First-principles data

Task: estimate the DFT (r2SCAN) result for MoFeB [Pnma].
Answer: total magnetic moment per atom 0.00 μ_B/atom

Task: estimate the DFT (r2SCAN) result for triclinic CeHf3O8 [P-1, #2].
Answer: total magnetic moment per atom 0.00 μ_B/atom